Computed values

[r²SCAN+rVV10] monoclinic La8Sb3P3 in C2, #5: formation energy = -1.42 eV per atom
[r²SCAN+rVV10] orthorhombic AgK2As in Cmcm, #63: formation energy = -0.49 eV per atom
[DFT (r2SCAN)] rhombohedral IrFe3Nb2 in R-3m, #166: formation energy = -0.21 eV per atom
[r²SCAN+rVV10] KCrSnTe3 in P21/m: formation energy = -0.61 eV per atom
[DFT (r2SCAN)] TaMo8 in I4/mmm: formation energy = -0.06 eV per atom
[r²SCAN+rVV10] monoclinic PbGeI4 in C2/m, #12: formation energy = -0.51 eV per atom
[r²SCAN+rVV10] monoclinic SmPm2Cs3Te6 in C2/m, #12: formation energy = -1.68 eV per atom
[r²SCAN+U] monoclinic TiNiLi4O6 in C2, #5: formation energy = -2.23 eV per atom
[r²SCAN+U+rVV10] trigonal CrMgKBr6 in P-31c, #163: formation energy = -1.43 eV per atom
[DFT (r2SCAN)] beta-Pd3Nb: formation energy = -0.44 eV per atom
[DFT (r2SCAN)] cubic In3Li13 in Fd-3m, #227: formation energy = -0.24 eV per atom
[DFT (r2SCAN)] hexagonal CuHoSi in P63/mmc, #194: formation energy = -0.74 eV per atom